DFT results

1T-VTe2 / r2SCAN+rVV10 (remark: doubtful: it includes the strain energy of another functional's geometry) / formation energy -0.43 eV/atom
MgNi4S8 (R-3m), neutral Ni vacancy (site 2 of 2), 26-atom cell, from the pure elements / r2SCAN meta-GGA / ΔEf 2.20 eV
(100) orthorhombic AgCuS surface (Cmcm, no. 63), film thickness 7.8 Å / r2SCAN meta-GGA / ionization energy 5.66 eV
trigonal Mg6S5Se (P3m1, no. 156), As_Se, substituted fraction x = 1/4 / DFT (PBE) (remark: doubtful: the moment doesn't fit the electron count, so bands are partly filled on this k-mesh) / total spin moment per cell 0.778 μB / maximum local spin moment 0.440 μB
dhcp Al (P63/mmc), (0001) surface, 16.2 Å film / DFT (PBE) (remark: doubtful: it includes the strain energy of another functional's geometry) / surface energy σ 0.84 J/m^2 [expt.: Al (Fm-3m): mean surface energy = 0.98 J/m² (solid-vapor surface)]
(110) beta-PdCu surface, film thickness 6.3 Å / DFT-LDA (remark: doubtful) / density of states within about 0.2 eV of the Fermi energy 0.856 states/eV per atom
trigonal Mg2ZnPAs (P3m1, no. 156), Zn_P[0], 30-atom supercell / DFT (PBE) / mean outward displacement of first-shell atoms from the defect site 0.008 Å / maximum change in position of a host atom 0.387 Å
GaTeCl, Si substituting for Ga in a sheet, 1 in 12 / HSE06@PBE / calculated widest DOS gap near the Fermi level EF 1.669 eV / calculated energy gap between occupied and unoccupied states 0.942 eV / total spin moment per cell 1 μB / maximum local spin moment 0.155 μB
(110) thortveitite-type In2Ge2O7 surface (C2/m, no. 12), film thickness 10.6 Å / DFT-LDA (remark: doubtful: it includes the strain energy of another functional's geometry) / surface energy σ 1.23 J/m^2
monoclinic Bi3SbTe6 (Cm, no. 8), atomically thin sheet, 1L nanosheet / HSE06 hybrid DFT / calculated energy band gap 1.36 eV
CuAu-I-type GaAs0.5Sb0.5, Te_Sb, substituted fraction x = 1/8 / DFT (PBE) (remark: doubtful) / substitutional energy 0.06 eV
CdI2-type MgBr2, atomically thin sheet, 3-layer / DFT (PBE) / CBM depth below vacuum 2.68 eV